Calculated properties

Task: estimate the DFT-HSE06 result for Ge$_{3}$O$_{4}$ (P2$_{1}$/c) (+0.75% uniaxial strain along [001]).
Answer: calculated direct band gap 3.475 eV

Task: estimate the B3LYP result for NaLaSe$_{2}$ (P$\bar{3}$m1).
Answer: calculated direct band gap 3.717 eV